Task: estimate the ωB97M-V//PBE0-D3(BJ) result for the gas-phase reaction PEt3 + H2O → PEt2(OH) + C2H6 (remark: not checked against measurements).
Answer: ΔH_rxn at 298 K -40.8 kJ mol⁻¹, Gibbs free energy of reaction at 298 K and 1 bar -43 kJ mol⁻¹, Gibbs free energy of reaction at 500 K and 1 bar -45 kJ mol⁻¹ and Gibbs free energy of reaction at 700 K and 1 bar -47 kJ mol⁻¹

Task: estimate the CCSD(T)//ωB97X-D3(BJ) result for the vapor-phase oxidative addition (OA) step RhCl(CO)2 + SiH4 → RhH(SiH3)Cl(CO)2 (remark: the same calculation in ωB97M-V missed its lab check on transition metals' reaction enthalpies).
Answer: Δ_rH(298 K) -84.6 kJ mol⁻¹

Q: What does rev-vdW-DF2//PBE0-D3(BJ) give for the gas-phase reaction Si(CH3)3(N(C(CH3)(NCH(CH3)2))(CH(CH3)2)) → Si(CH3)3(NHCH(CH3)2) + CH3CH(CH3)NCCH2 (remark: not checked against measurements)?
A: The Δ_rH(298 K) is 109.8 kJ mol⁻¹.

Task: estimate the RPBE//PBE0-D3(BJ) result for the gas-phase reaction Pt(CH3)2(cod) → Pt(cod) + C2H6 (cod: 1,5-cyclooctadiene) (remark: not checked against measurements).
Answer: Δ_rH(298 K) 114.0 kJ mol⁻¹

Task: estimate the r2SCAN-D4//PBE0-D3(BJ) result for the gas-phase reaction Mo(NtBu)2(StBu)2 + SiH4 → Mo(NtBu)2H(StBu) + SiH3(StBu) (remark: not checked against measurements).
Answer: ΔH_rxn at 298 K 66.9 kJ mol⁻¹

Q: What does PW6B95-D3(BJ)//ωB97X-D3(BJ) give for the ligand-exchange pathway from ZnCl2 + SiH2Cl2 to ZnHCl + SiHCl3 in the gas phase (remark: not checked against measurements)?
A: The Δ_rH(298 K) is 17.7 kJ mol⁻¹.

Q: What does CCSD(T)//PBE0-D3(BJ) give for the gas-phase reaction BF3 + H2S → BF2(SH) + HF (remark: not checked against measurements)?
A: The ΔH_rxn at 298 K is 81.8 kJ mol⁻¹.

Q: What does PBE0-D3(BJ) give for the gas-phase reaction CF2CCHCCF → CF2CCCCF + H?
A: The Δ_rH(298 K) is 323.1 kJ mol⁻¹ and the ΔS_rxn (298 K, 1 bar) is 120 J/(mol K).